formula	symmetry	system	functional	remark	⁷⁵As A-tensor principal value closest to zero [MHz]	⁷⁵As A-tensor principal value (second largest in magnitude) [MHz]	arsenic-75 hyperfine tensor eigenvalue with the largest absolute value [MHz]
zincblende GaAs	F-43m, no. 216	Ga vacancy (V_Ga), charge 0, spin 3/2, about C3v symmetry, nucleus: As with 4 Ga at 2.45 to 2.47 Å, 4.02 Å from the atom with the most spin, mean of 3 alike	HSE06 hybrid DFT	the isotropic part lacks core polarization; in a test radical the isotropic part was over 25% off the all-electron value	5.83	6.32	22.0